AlGaNa₂O₄ (space group I4̄, tetragonal) by PET-MAD-S 1.6 (machine-learned potential) → bulk modulus B0 79 GPa